Within LDA, Ba<sub>2</sub>Cu<sub>2</sub>BiSb in P-4m2 is found to have a ΔH<sub>f</sub> of -0.41 eV per atom.
Within LDA, InAlPAs in Pmm2 (remark: doubtful: it includes the strain energy of another functional's geometry) is found to have a ΔH<sub>f</sub> of -0.35 eV per atom.
C10H7Sb3 in P-1 was studied in optB88-vdW (remark: doubtful: it includes the strain energy of another functional's geometry), where its ΔH<sub>f</sub> equals 0.42 eV per atom.
Within LDA, W<sub>8</sub>SiC<sub>3</sub> in R-3m (remark: doubtful: it includes the strain energy of another functional's geometry) is found to have a ΔH<sub>f</sub> of 0.27 eV per atom.
Y6AgIn5 in Cmmm was studied in MS1 (remark: doubtful: it includes the strain energy of another functional's geometry), where its ΔH<sub>f</sub> equals -0.59 eV per atom.
Within AM05, Cu<sub>2</sub>SiSe<sub>3</sub> in Cm (Cm chemical order, 50% hetero-pairs) (remark: doubtful: it includes the strain energy of another functional's geometry) is found to have a ΔH<sub>f</sub> of -0.09 eV per atom.
Within PBEsol, VF<sub>3</sub>Cl in Pm-3m is found to have a ΔH<sub>f</sub> of -1.87 eV per atom.
Within RPA@r²SCAN, VSiO2 in R-3m (remark: doubtful: it includes the strain energy of another functional's geometry) is found to have a ΔH<sub>f</sub> of -1.78 eV per atom.